Simulation summary

Task: estimate the r2SCAN+D3(BJ) result for LuSbI6 (space group C2).
Answer: minimum distance from Lu to its nearest neighbors 2.971 Å and longest Lu bond length in the first coordination shell 2.976 Å